H-terminated Si(110) (apart from the reaction site), band of the antisymmetric C-H stretch of CH3 bonded to Si (2 modes per cell) at the reacting site after the step SiH3CH3(g) → SiH2CH3* + H* (at two bonded surface atoms (bare Si and bare Si)), simulation cell of 1.3 nm² by rev-vdW-DF2 (remark: not checked against measurements; the product may have lower forms) → infrared intensity (per cell, field normal to the surface) 2.1 km/mol
β-Si3N4(0001) surface terminated with 6.0 NH2 and 6.0 NH per nm², band of the twist of NH2 bonded to two Si (mixed with the Mo-N stretch of N bonded to Mo and Si; one mode per cell) at the reacting site before the step N-MoF5* + N2H4 → N-MoF4(NHNH2)* + HF (earlier: MoF6 binds at N-H and loses F as HF; one surface proton had also moved), simulation cell of 1.5 nm² by PBEsol (remark: not checked against measurements; rough, from few k-points) → infrared intensity (per cell, summed over both in-plane directions) 190 km/mol
a-SiO2 surface at a coverage of 4.1 OH/nm², band of the bend of CH bonded to two C (the 6th highest in wavenumber of 6 such; one mode per cell) at the reacting site after the step O-H* + SiPh(OMe)3 → O-SiPh(OMe)2* + MeOH, simulation cell of 1.5 nm² by PBEsol (remark: not checked against measurements; one small patch, and a learned potential made the glass; the product may have lower forms; rough, from few k-points) → infrared intensity (per cell, summed over both in-plane directions) 0.2 km/mol
H-terminated Ge(110) (apart from the reaction site), band of the bend of GeH bonded to three Ge (4 modes per cell) at the reacting site after the step SiH3CH3(g) → SiH2CH3* + H* (at two bonded surface atoms (bare Ge and bare Ge)), simulation cell of 1.4 nm² by r2SCAN+rVV10 (remark: not checked against measurements; this method's intensities are noisy on Si and Ge, and weak ones by twofold or more; the product may have lower forms) → infrared intensity (per cell, field normal to the surface) 4.2 km/mol
4H-SiC(0001) with 1 ML of OH atop the surface Si atoms, band of the rock of CH3 bonded to Si (mixed with the Si-O stretch of OH bonded to Si; the highest in wavenumber of 3 such; 4 modes per cell) at the reacting site after the step O-H* + SiMe3(NMe2) → O-SiMe3* + HNMe2, simulation cell of 1.0 nm² by PBEsol (remark: not checked against measurements; an idealized termination; the product may have lower forms; rough, from few k-points) → infrared intensity (per cell, summed over both in-plane directions) 330 km/mol
hydroxylated α-Al2O3(0001), with 15.3 bridging OH per nm², band of the Al-O stretch of OH bonded to two Al and Hf (mixed with the skeletal bend at Al bonded to six O; the higher in wavenumber of 2 such; one mode per cell) at the reacting site after the step O-H* + O-HfCl3* → (O)2HfCl2* + HCl (earlier: HfCl4 binds at O-H and loses Cl as HCl), 1.4 nm² cell by rev-vdW-DF2 (remark: not checked against measurements; the product may have lower forms; less sure, as it couples to atoms that were held) → infrared intensity (per cell, field normal to the surface) 11 km/mol
(-111) facet of monoclinic HfO2 hydroxylated to 2.3 terminal and 2.3 bridging OH sites per nm², band of the O-H stretch of hydrogen-bonded OH bonded to two Hf (the higher in wavenumber of 2 such; one mode per cell) at the reacting site after the step O-H* + MoO2Cl2 → O-MoO2Cl* + HCl, simulation cell of 1.3 nm² by r2SCAN+rVV10 (remark: not checked against measurements; the product may have lower forms) → infrared intensity (per cell, field normal to the surface) 24 km/mol
hydroxylated hexagonal La2O3(0001), with 10.0 OH per nm², band of the O-H stretch of hydrogen-bonded OH bonded to two La (one mode per cell), 1.2 nm² cell by PBEsol (remark: not checked against measurements; one of several forms of this termination) → infrared intensity (per cell, field normal to the surface) 8.2 km/mol
saturated AlN(10-10) with one Al–NH2 bond per topmost Al and one N–H bond per topmost N, band of the symmetric N-H stretch of weakly hydrogen-bonded NH2 bonded to Al (one mode per cell) at the reacting site after the step N-H* + Hf(NMe2)4 → N-Hf(NMe2)3* + HNMe2, simulation cell of 0.9 nm² by PBEsol (remark: not checked against measurements; the product may have lower forms; rough, from few k-points) → infrared intensity (per cell, summed over both in-plane directions) 7.2 km/mol
bare GaAs(110), band of the Hf-Cl stretch of Cl bonded to Hf (the lower in wavenumber of 2 such; 2 modes per cell) at the reacting site after the step HfCl4 → HfCl3* + Cl*, simulation cell of 1.4 nm² by PBEsol (remark: not checked against measurements; the product may have lower forms) → infrared intensity (per cell, field normal to the surface) 0.4 km/mol
Ru(0001) (clean), band of the in-plane vibration of H bonded to three Ru (the lower in wavenumber of 2 such; one mode per cell) at the reacting site before the step OMe* + H* → MeOH (earlier: MeOH dissociates at a bond to H), simulation cell of 1.0 nm² by r2SCAN+rVV10 (remark: not checked against measurements) → infrared intensity (per cell, field normal to the surface) 0.0 km/mol